According to rev-vdW-DF2, ordered GeTe0.5S0.5Se (P21, no. 4) (remark: doubtful: the cell and its end members may not have kept one structure) has a ΔH_mix relative to GeSSe (P21/c) and GeTeSe (P21/c) of 11.31 meV per atom.